First-principles data

Compound, Symmetry, Case, Theory, Result
Rb2VF4, I4/mmm, -0.5% biaxial strain in the (001) plane, HSE06, "highest zone-centre vibration of the computed cell 503.0 cm⁻¹; largest spin moment on one atom 2.438 μB; energy relative to the unstrained cell 0.309 meV/atom; mean in-plane stress, positive in tension -0.568 GPa"
YZrB₄, #191, -, PET-OMAD-S (machine-learned potential), shear modulus (Hill average) 170.9 GPa; Young's modulus (Hill average) 396.9 GPa; elastic constant C11 439.4 GPa; elastic constant C12 56.12 GPa; elastic constant C13 107.3 GPa; elastic constant C33 338.6 GPa
Al2In2PAsSb2, Fmm2, -1% uniaxial strain along [100], PBEsol, lowest optical phonon at the zone centre (negative if imaginary) 56.40 cm⁻¹
Co₅Al₄Ge, #123, -, MACE-MPA-0 (machine-learned potential), elastic constant C44 124.1 GPa; Poisson's ratio (Hill average) 0.276; longitudinal speed of sound in a polycrystal 6.940 km/s; transverse speed of sound in a polycrystal 3.859 km/s; elastic Debye temperature 565.0 K